Calculated properties

Calculations on CdSn₄S₅ (cadmium tin sulfide) (space group I4/mmm, tetragonal) (-0.75% equibiaxial strain in (001)) with DFT (PBEsol) yield a lattice strain perpendicular to the (001) planes of 0.185 %.
With r2SCAN meta-GGA, we obtain for FeGa3 (space group P42/mnm) (+2% biaxial strain in the (001) plane) a lattice strain perpendicular to the (001) planes of -2.067 %.
With DFT (PBEsol), we obtain for CuAu-ordered AlGaN₂ (+2% equibiaxial strain in (001)) a lattice strain perpendicular to the (001) planes of -2.311 %.
With r2SCAN meta-GGA, we obtain for In₂AlSb₃ (indium aluminum antimonide) (space group I4̄m2, tetragonal) (-0.5% equibiaxial strain in (001)) a lattice strain perpendicular to the (001) planes of 0.499 %.
Calculations on white tin (Sn) (-1.5% equibiaxial strain in (001)) with DFT (PBE) yield a lattice strain perpendicular to the (001) planes of 1.055 %.
Calculations on CrTi3ZrN5 (space group I4mm) (-1.6% biaxial strain in the (001) plane) with DFT (PBEsol) yield a lattice strain perpendicular to the (001) planes of 0.734 %.
Calculations on tetragonal Bi₂Pd (-1.2% equibiaxial strain in (001)) with PBE+D3(BJ) yield a lattice strain perpendicular to the (001) planes of 1.572 %.
With DFT (PBEsol), we obtain for beta-SrSi₂ (+0.75% equibiaxial strain in (001)) a lattice strain perpendicular to the (001) planes of -0.269 %.
Calculations on CdHgS₂ (cadmium mercury sulfide) (space group P4̄m2, tetragonal) (-1.5% equibiaxial strain in (001)) with DFT (PBEsol) yield a lattice strain perpendicular to the (001) planes of 2.222 %.
Calculations on NbO2 (space group I41/amd) (-1.5% biaxial strain in the (001) plane) with r2SCAN meta-GGA yield a lattice strain perpendicular to the (001) planes of 0.517 %.
Calculations on CdZn₂S₃ (cadmium zinc sulfide) (space group I4̄m2, tetragonal) (+1% equibiaxial strain in (001)) with DFT (PBE) yield a lattice strain perpendicular to the (001) planes of -1.218 %.
Calculations on Sr₃HfTiO₇ (strontium hafnium titanium oxide) (space group I4mm, tetragonal) (-2.4% equibiaxial strain in (001)) with r2SCAN meta-GGA yield a lattice strain perpendicular to the (001) planes of 1.495 %.
With DFT (PBE), we obtain for the Ta-Nb-Ru compound Ta₃Nb₄Ru₇ (space group P4mm, tetragonal) (+1.5% equibiaxial strain in (001)) a lattice strain perpendicular to the (001) planes of -1.928 %.
Calculations on Pt5Rh3 (space group I4/mmm) (-0.5% biaxial strain in the (001) plane) with DFT (PBEsol) yield a lattice strain perpendicular to the (001) planes of 0.581 %.
With r2SCAN meta-GGA, we obtain for Li₂NbSe₂ (lithium niobium selenide) (space group P4̄m2, tetragonal) (+0.8% equibiaxial strain in (001)) a lattice strain perpendicular to the (001) planes of -0.709 %.
Calculations on CdFe₂O₄ (cadmium iron oxide) (space group I4₁/amd, tetragonal) (+2% equibiaxial strain in (001)) with DFT (PBEsol) yield a lattice strain perpendicular to the (001) planes of -2.779 %.